r2SCAN predicts that Co3B2 [P21/c] (remark: the magnetic order is undecided) has a site magnetic moment (max.) of 2.08 μ_B, a saturation magnetic polarisation J$_s$ of 0.55 T, an absolute spin polarisation at the Fermi level of 44 % and a ferromagnetic stabilization energy relative to the lowest competing magnetic order of 0.0 meV per magnetic atom.
r2SCAN+rVV10 predicts that YC [Cmc2$_1$, orthorhombic] has a calculated density of 5.00 g/cm^3, a formation energy ΔE$_{cp}$ relative to the most competing phases of 45 meV atom⁻¹, an E$_{coh}$ per atom of 6.46 eV atom⁻¹ and a total DOS at the Fermi energy of 0.45 per eV per atom.
HSE06 with spin-orbit coupling predicts that NaLiCdSnS$_4$ [Pc, monoclinic] has a HSE06 direct–fundamental gap difference including SOC of 0.00 eV and a decrease in the HSE06 bandgap on including SOC of 0.02 eV.
PBEsol gives the (100) surface of BaB5O4 [Pmn21] a surface energy γ of 1.01 J m-2.
SCAN gives zinc-blende CuCl [F-43m] a total magnetic moment per atom of 0.00 Bohr magnetons per atom.
PBEsol predicts that Fe$_5$Pt$_3$ [Cmmm, orthorhombic] has a bulk elastic modulus of 212 GPa.
r2SCAN gives Sc2B [R-3m] a calculated minimum direct band gap of 0.38 eV.
r2SCAN gives TiMoAl$_2$ [Pmmm, orthorhombic] a volume per atom of 15.3 Å³ per atom.
r2SCAN+rVV10 gives VPdCuP2 [Pnma] an E$_{form}$ of -0.40 eV atom⁻¹.
r2SCAN+U gives Cu$_2$CdMn(AsO$_4$)$_2$ [C2/m, monoclinic] a calculated density of 5.60 g/cm^3 and a formation energy ΔE$_{cp}$ relative to the most competing phases of 22 meV atom⁻¹.
r2SCAN predicts that FeAl$_2$Ge [Pna2$_1$, orthorhombic] has an E$_{form}$ of -0.05 eV atom⁻¹.
r2SCAN predicts that a (2 0 1)-oriented surface of Zr$_2$Co$_2$In [P4/mbm, tetragonal] has a surface energy γ of 1.76 J m-2.
r2SCAN predicts that Mn$_3$Si [Pm-3n, cubic] has a modulus of rigidity of 88 GPa and a modulus of elasticity in tension of 193 GPa.
r2SCAN+U gives KCuNiF$_6$ [F-43m, cubic] a volume per atom of 12.9 Å³ per atom.
r2SCAN predicts that Ir$_2$MnSn [P4/mmm, tetragonal] has an E$_{form}$ of -0.30 eV atom⁻¹.
r2SCAN+U with independent particles and HSE06's gap, where absorption reaches 1 per μm gives wolframite-type FeWO$_4$ (gap: HSE06, wavelength: 589, thickness: 500) (remark: by direct transitions alone, 0.24 eV above the indirect gap) a photon energy at which the absorption coefficient reaches 1 μm⁻¹ of 2.45 eV.
r2SCAN+U gives Li$_5$Mn$_7$O$_{16}$ [R3, rhombohedral] a modulus of rigidity of 69 GPa and a modulus of elasticity in tension of 175 GPa.
r2SCAN+rVV10 predicts that Cr$_2$RuSb$_6$ [Pbca, orthorhombic] has a calculated density of 7.49 g/cm^3, a formation energy ΔE$_{cp}$ relative to the most competing phases of 164 meV atom⁻¹, an E$_{coh}$ per atom of 3.44 eV atom⁻¹ and a total DOS at the Fermi energy of 0.24 per eV per atom.
r2SCAN predicts that Pr$_3$Lu$_3$CrSbTe [P-62m, hexagonal] has a calculated density of 7.93 g/cm^3, a formation energy ΔE$_{cp}$ relative to the most competing phases of 28 meV atom⁻¹ and a total DOS at the Fermi energy of 0.30 per eV per atom.
r2SCAN+rVV10 predicts that LaVS$_4$ [I4$_1$/acd, tetragonal] has a total magnetic moment per atom of 0.00 Bohr magnetons per atom.
AFQMC on cohesion (against r2SCAN+rVV10) predicts that NaMoAsS [R3m, rhombohedral] has an auxiliary-field quantum Monte Carlo correction to the cohesive energy of 0.16 eV atom⁻¹.
r2SCAN gives a (1 0 4)-oriented surface of Ni$_3$CuAl$_4$ [P4/mmm, tetragonal] (spin-unpolarized) a WF of 4.79 eV.
r2SCAN predicts that AgPtAuO$_2$ [C2/m, monoclinic] has a calculated density of 12.47 g/cm^3, a formation energy ΔE$_{cp}$ relative to the most competing phases of 45 meV atom⁻¹, an E$_{coh}$ per atom of 3.90 eV atom⁻¹ and a total DOS at the Fermi energy of 0.07 per eV per atom.
r2SCAN gives HfZnSi$_2$ [C2/m, monoclinic] an E$_{form}$ of -0.40 eV atom⁻¹.